Calculated properties

1. hydroxylated β-Ga2O3(010), with 5.8 terminal OH and 5.8 bridging OH per nm², C atom (in C4H10Ga; bonded to 2 H, C and Ga; C-C 1.53 Å, C-Ga 1.99 Å) of the adsorbed product of the step O-H* + GaEt3 → O-GaEt2* + C2H6, coverage 0.73 per nm²: r2SCAN ΔSCF on r2SCAN+rVV10 geometries (remark: its lab check passed, but had no case like this; the product may have lower forms) core-level C 1s binding energy (from the vacuum level of the adsorbate-free surface, calibrated to one measured line) 289.02 eV
2. monoclinic HfO2 (P21/c, monoclinic), pair made of hafnium-site strontium and hafnium-site tungsten, charge -1, spin 1/2, about C1 symmetry, nucleus: W with 7 O at 1.88 to 2.23 Å, part of the defect and with the most spin: HSE06 (remark: transition-metal guests' couplings missed their lab check; much of the isotropic part may be the PAW potential's error; the PAW potential made test molecules' isotropic parts too large; the orbital term is left out, and may be large; the isotropic part lacks core polarization; in a test radical the isotropic part was over 25% off the all-electron value) isotropic ¹⁸³W hyperfine coupling a -178 MHz